Computed values

HSE06 gives the complex formed by a C atom occupying a Si lattice site and a Ga atom occupying a Si lattice site (C_Si–Ga_Si) in α-quartz silicon(IV) oxide (in its lowest form at each charge) (remark: the supercell may bias an open shell's anisotropy; not checked against measurements) a biaxial strain coefficient of the formation energy, (001) plane, tensile strain positive, charge state q = 0 of 9 meV/%, a rate of change of the formation energy with uniaxial-stress tensile strain along [100], q = 0, lowest value over orientations of -35 meV/% and a strain derivative of the defect formation energy for uniaxial stress along [100] (tensile strain positive), charge state 0, maximum over defect orientations of 78 meV/%.